VB2 (R-3m), +1.6% uniaxial strain along [0001] / rSCAN / mean density of states in a window of roughly ±0.2 eV centred on E$_{F}$ 0.193 states/eV per atom
Ga1 Hf2 Sb3 (P$\bar{4}$m2) / HISS / mean density of states in a window of roughly ±0.2 eV centred on E$_{F}$ 0.276 states/eV per atom
FeNi3Al4 (P4/mmm), +1.2% biaxial strain in the (100) plane / DFT (r2SCAN) / mean density of states in a window of roughly ±0.2 eV centred on E$_{F}$ 0.566 states/eV per atom / energy difference ΔE with respect to the unstrained lattice 2.807 meV per atom / mean in-plane normal stress in the tension-positive convention 3.191 GPa
Al3 Ni5 (Cmmm), +2% biaxial strain parallel to (100), zero out-of-plane strain / DFT (r2SCAN) / mean density of states in a window of roughly ±0.2 eV centred on E$_{F}$ 0.510 states/eV per atom / energy difference ΔE with respect to the unstrained lattice 11.08 meV per atom / mean in-plane normal stress in the tension-positive convention 7.275 GPa
Co1 In2 Sc3 (P4/mmm), ε$_{biax}$ = -2.4% in the (110) plane / DFT (PBEsol) (remark: doubtful) / mean density of states in a window of roughly ±0.2 eV centred on E$_{F}$ 0.514 states/eV per atom / energy difference ΔE with respect to the unstrained lattice 12.42 meV per atom
Mo1 S2 Se2 Ti1 (P$\bar{6}$m2) / hybrid DFT (HSE06) / mean density of states in a window of roughly ±0.2 eV centred on E$_{F}$ 0.224 states/eV per atom
Al3 Ga1 La1 (I4mm) / DFT (PBEsol) / mean density of states in a window of roughly ±0.2 eV centred on E$_{F}$ 0.467 states/eV per atom / G$_{Hill}$ 33.48 GPa / E$_{VRH}$ 87.70 GPa / C$_{11}$ 104.3 GPa / C$_{12}$ 64.51 GPa / C$_{13}$ 58.96 GPa
Ge1 In1 Sb1 (P6$_{3}$mc) / rSCAN / mean density of states in a window of roughly ±0.2 eV centred on E$_{F}$ 0.400 states/eV per atom
B1 Ir1 (P$\bar{6}$m2) / hybrid DFT (HSE06) / mean density of states in a window of roughly ±0.2 eV centred on E$_{F}$ 0.288 states/eV per atom / Fermi velocity averaged over the Fermi surface 5.217 10⁵ m/s
N2 Ta1 Zn1 (P4/mmm) / DFT (PBEsol) / mean density of states in a window of roughly ±0.2 eV centred on E$_{F}$ 0.202 states/eV per atom / Fermi velocity averaged over the Fermi surface 8.242 10⁵ m/s / G$_{Hill}$ 129.4 GPa / E$_{VRH}$ 337.7 GPa / C$_{11}$ 462.8 GPa / C$_{12}$ 207.3 GPa
TaRuIrRh (Pmmm), on the lattice of TaRuIrCo / DFT (PBEsol) / mean density of states in a window of roughly ±0.2 eV centred on E$_{F}$ 0.676 states/eV per atom / Fermi velocity averaged over the Fermi surface 5.228 10⁵ m/s / Drude ħω_p (rms average over x, y and z) 6.473 eV / direction-averaged ρλ 7.176 10⁻¹⁶ Ω m²
Ga1 Sc1 Sr1 (P4/nmm), fixed SrScSn cell / DFT (r2SCAN) / mean density of states in a window of roughly ±0.2 eV centred on E$_{F}$ 0.548 states/eV per atom
Ir2 Mn1 (Cmmm) / LDA (VWN) / mean density of states in a window of roughly ±0.2 eV centred on E$_{F}$ 1.059 states/eV per atom / electron spin polarization in an energy window around E$_{F}$ 25.54 % / maximum local spin moment 2.450 μB
Ba1 Mg3 Rh2 (P6/mmm) / optB88-vdW / mean density of states in a window of roughly ±0.2 eV centred on E$_{F}$ 0.467 states/eV per atom
Au1 Ni1 Sr1 Zn1 (R3m) / BLYP / mean density of states in a window of roughly ±0.2 eV centred on E$_{F}$ 0.463 states/eV per atom / Fermi velocity averaged over the Fermi surface 5.224 10⁵ m/s
Al1 Hf2 N1 (R$\bar{3}$m) / hybrid DFT (HSE06) / mean density of states in a window of roughly ±0.2 eV centred on E$_{F}$ 0.292 states/eV per atom / Fermi velocity averaged over the Fermi surface 6.283 10⁵ m/s / G$_{Hill}$ 99.03 GPa / E$_{VRH}$ 246.3 GPa / C$_{11}$ 317.0 GPa / C$_{12}$ 65.94 GPa
Al2 Mg2 Sr1 (I4/mmm), fixed SrMg$_{2}$In$_{2}$ cell / DFT (r2SCAN) / mean density of states in a window of roughly ±0.2 eV centred on E$_{F}$ 0.468 states/eV per atom
Se2 Ta1 (R$\bar{3}$m), -1.5% [11$\bar{2}$0] uniaxial strain / N12 / mean density of states in a window of roughly ±0.2 eV centred on E$_{F}$ 0.544 states/eV per atom / Fermi velocity averaged over the Fermi surface 4.975 10⁵ m/s
SrMgCu2Zn2 (P-3m1) / HSE03 / mean density of states in a window of roughly ±0.2 eV centred on E$_{F}$ 0.388 states/eV per atom
Fe2Co (I4/mmm) / AM05 / mean density of states in a window of roughly ±0.2 eV centred on E$_{F}$ 0.574 states/eV per atom / Fermi velocity averaged over the Fermi surface 4.354 10⁵ m/s / electron spin polarization in an energy window around E$_{F}$ -49.41 % / maximum local spin moment 2.565 μB
HfZrAsP (P63mc) / DFT (LDA) / mean density of states in a window of roughly ±0.2 eV centred on E$_{F}$ 0.256 states/eV per atom
Ba1 Mg1 Pd2 Zn2 (P$\bar{3}$m1) / rSCAN / mean density of states in a window of roughly ±0.2 eV centred on E$_{F}$ 0.409 states/eV per atom
NiAs-type AlP (P6$_{3}$/mmc) / TPSS / mean density of states in a window of roughly ±0.2 eV centred on E$_{F}$ 0.131 states/eV per atom
TaAgNi2 (I4/mmm) / rMS-RPBEl / mean density of states in a window of roughly ±0.2 eV centred on E$_{F}$ 0.873 states/eV per atom / Fermi velocity averaged over the Fermi surface 2.224 10⁵ m/s
Ga2SbBi (I-42d), on the lattice of In2SbBi / DFT (PBEsol) / mean density of states in a window of roughly ±0.2 eV centred on E$_{F}$ 0.120 states/eV per atom
Ge1 Si1 Ti2 Zr2 (P4mm), ε$_{biax}$ = +2% in the (001) plane / DFT (r2SCAN) / mean density of states in a window of roughly ±0.2 eV centred on E$_{F}$ 0.833 states/eV per atom / energy difference ΔE with respect to the unstrained lattice 11.57 meV per atom / mean in-plane normal stress in the tension-positive convention 4.934 GPa
Ag1 Pd2 V1 (P4/mmm) / DFT (PBEsol) / mean density of states in a window of roughly ±0.2 eV centred on E$_{F}$ 0.867 states/eV per atom / Fermi velocity averaged over the Fermi surface 3.883 10⁵ m/s / G$_{Hill}$ 62.50 GPa / E$_{VRH}$ 167.8 GPa / C$_{11}$ 286.9 GPa / C$_{12}$ 108.8 GPa
ordered Hf$_{0.5}$Ti$_{1.5}$Zn (P$\bar{3}$m1) / PBEsol+SOC / mean density of states in a window of roughly ±0.2 eV centred on E$_{F}$ 1.472 states/eV per atom / maximum local spin moment 0.367 μB / maximum absolute m$_{orb}$ over all atomic sites 0.007 μB
La4SnGe3 (Cm), -1% biaxial strain in the (010) plane / WC / mean density of states in a window of roughly ±0.2 eV centred on E$_{F}$ 0.869 states/eV per atom
Lu2 Se1 Sn1 (R$\bar{3}$m), fixed La$_{2}$SnSe cell / SCAN+rVV10 / mean density of states in a window of roughly ±0.2 eV centred on E$_{F}$ 0.176 states/eV per atom / Fermi velocity averaged over the Fermi surface 4.569 10⁵ m/s
MgCdPt2In2 (P-4m2), -1% biaxial strain in the (001) plane / hybrid DFT (HSE06) / mean density of states in a window of roughly ±0.2 eV centred on E$_{F}$ 0.424 states/eV per atom / mean in-plane normal stress in the tension-positive convention -0.198 GPa
YAuAg (Cmcm) / optB88-vdW / mean density of states in a window of roughly ±0.2 eV centred on E$_{F}$ 0.647 states/eV per atom